Within PBEsol, the (001) facet of MnAs in Pnma, no. 62 (d$_{slab}$ = 8.9 Å) is found to have a DOS within ~0.2 eV of E$_F$ of 0.704 states/eV per atom, a degree of spin polarisation around E$_F$ of -27.63 % and a maximum site-projected spin moment of 2.722 Bohr magnetons.